With the learned potential PET-MAD, at its own relaxed structure and not DFT's, we obtain for Mg2 Pt3 Ta1 (P4/mmm) a volume by a learned potential of 15.77 Å³ per atom, a formation energy by a learned potential of -0.826 eV per atom and an energy above rivals by a learned potential of 14 meV per atom.

With the learned potential PET-MAD, at its own relaxed structure and not DFT's, we obtain for H3 Li1 Rh1 (I4/mmm) a volume by a learned potential of 8.53 Å³ per atom, a formation energy by a learned potential of -0.203 eV per atom and an energy above rivals by a learned potential of 112 meV per atom.

Calculations on Eu1 Li3 Pb1 Tl1 (P-6m2) with the learned potential PET-OMATPES, at its own relaxed structure and not DFT's yield a volume by a learned potential of 24.63 Å³ per atom, a formation energy by a learned potential of -0.385 eV per atom and an energy above rivals by a learned potential of 81 meV per atom.